Compound & Symmetry & Theory & Remark & Energy relative to the composition-weighted average of AsP$_5$ and AsSb$_5$ in their Cm forms [meV per atom] \\
\hline
AsSb$_3$P$_2$ & Cm, no. 8 & r2SCAN-L & doubtful: it includes the strain energy of another functional's geometry & 30.93 \\